Calculated properties

compound; system; theory; remark; ¹⁷O C_Q [MHz]; EFG asymmetry parameter η
amorphous InGaZnO4 (cooled at 270 K/ps); "O atom (bonded to 2 In and 1 Zn; 3.57 Å from the defect) at interstitial H (charge -1; as a hydroxyl; nearest metals Ga at 2.5 Å, Zn at 2.6 Å, Ga at 2.6 Å, In at 2.8 Å and Ga at 3.0 Å)"; r2SCAN meta-GGA; "such values missed their lab check; a learned potential made the glass; metals trap two of the electrons, and in HSE06 such forms are almost never as stable as charge +1; includes a lasting rearrangement of the glass"; 5.93; 0.70